Simulation summary

r2SCAN on HSE06 geometries gives a Sr–Sr defect pair ($\mathrm{Sr_{Hf}}$–$\mathrm{Sr_{Hf}}$) in ferroelectric orthorhombic HfO$_2$ (charge -1, spin 1/2, about C1 symmetry, nucleus: Hf with 7 O at 2.01 to 2.29 Å, 2.09 Å from the atom with the most spin) (remark: the electron may be partly the host's own) a spin-up minus spin-down electron count in the atom's Voronoi cell of -0.010 electrons.
HSE gives C on O's site next to C on O's site in monoclinic ZrO2 (space group P21/c) (charge +1, spin 1/2, on the O site with 3 Zr at a mean 2.09 Å and the O site with 3 Zr at a mean 2.09 Å, about C1 symmetry, nucleus: Zr with 6 O at 2.06 to 2.22 Å and 1 C at 2.38 Å, 2.38 Å from the atom with the most spin) a spin-up minus spin-down electron count in the atom's Voronoi cell of 0.053 electrons, a net s-electron spin within the atom's projector augmented-wave sphere of 0.003 electrons, a d-projected spin magnetization within the atom's PAW sphere of 0.036 electrons and a N$_f$↑ − N$_f$↓ in the atom's PAW sphere of 0.001 electrons.
PBEsol on HSE06 geometries gives a W–H defect pair ($\mathrm{W_{Hf}}$–$\mathrm{H_{i}}$) in HfO$_4$Zr (space group Pc, no. 7) (polar orthorhombic phase, Hf and Zr in alternate (001) planes, charge +1, spin 1, about C1 symmetry, nucleus: Hf with 7 O at 2.04 to 2.26 Å, 3.48 Å from the atom with the most spin) a spin-up minus spin-down electron count in the atom's Voronoi cell of 0.007 electrons.